First-principles data

Calculations on AuCr2SbO4 (P3) with r²SCAN+U+rVV10 yield a formation energy of -1.75 eV per atom.